First-principles data

| compound | symmetry | system | functional | N(E) within ~0.2 eV of E_F [states/eV per atom] | strain energy [meV/atom] | applied uniaxial stress (σ > 0 for tension) [GPa] |
|---|---|---|---|---|---|---|
| In₂AsSb | C222, orthorhombic | -1% [100] uniaxial strain | DFT (PBE) | 0.418 | 0.591 | -0.574 |